hydroxylated α-cristobalite SiO₂(101) (single silanols, 4.9 OH/nm²), band of the symmetric C-H stretch of CH3 bonded to C (one mode per cell) at the reacting site after the step Hf-O-H* + ZnEt2 → Hf-O-ZnEt* + C2H6 (earlier: HfCl4 binds at O-H and loses Cl as HCl, then H2O replaces the grafted group's Cl with OH, releasing HCl (three times)), in-plane cell area of 1.6 nm² | GGA-PBEsol (remark: not checked against measurements; another conformer than in r2SCAN+rVV10; the product may have lower forms; rough, from few k-points) | absolute IR intensity A per cell (E ∥ surface, both directions summed) 65 km/mol